First-principles data

We ran DFT (r2SCAN) on BIn2Sc6 (space group Fm-3m) (partner: GaN(10-10), face: (1 1 1)) and found that its r²SCAN work of adhesion W_ad with GaN(10−10) is 2.61 J/m2.